{"formula": "AsSbSc₂", "sg": "P4/mmm", "xc": "MACE-MPA-0 (machine-learned potential)", "remark": "without LO-TO splitting", "maximum zone-center phonon frequency (no LO-TO splitting) [cm-1]": 251}
{"formula": "C₄SiSn₅", "sg": "Cm", "xc": "DFT-r2SCAN", "volume [Å³/atom]": 18}
{"formula": "AlB2-type CrB2", "sg": "P6/mmm", "case": "+0.5% uniaxial strain along [0001]", "xc": "rVV10", "net spin moment [Bohr magnetons per atom]": 0.0}
{"formula": "HfOS", "sg": "P2₁3", "case": "-1.5% uniaxial strain along [001]", "xc": "optB88-vdW", "computed band-gap energy [eV]": 2.7}
{"formula": "InAl2As3", "sg": "Imm2", "case": "+1% uniaxial strain along [001]", "xc": "DFT-PBEsol", "computed band-gap energy [eV]": 1.0}
{"formula": "AgGaSe₂", "sg": "Ibam", "xc": "DFT-PBEsol", "remark": "doubtful", "me* [m_e]": 0.38}
{"formula": "VRuCoCd", "sg": "P4mm", "xc": "DFT-r2SCAN", "elastic constant C33 [GPa]": 200.9, "elastic constant C44 [GPa]": 87.06, "Voigt-Reuss-Hill Poisson ratio ν_VRH": 0.316, "polycrystalline longitudinal sound velocity [km/s]": 5.423, "transverse sound velocity vt of the polycrystalline aggregate [km/s]": 2.812, "Debye temperature derived from elastic moduli [K]": 388.9}
{"formula": "LuNiSi", "sg": "I41md", "xc": "DFT-HSE06", "density of electronic states g(E) within roughly 0.2 eV on either side of the Fermi level [states/eV per atom]": 0.450, "VRH shear modulus G [GPa]": 52.74, "Hill Young's modulus EH [GPa]": 138.1, "elastic constant C11 [GPa]": 180.5, "elastic constant C12 [GPa]": 70.44, "elastic constant C13 [GPa]": 95.93}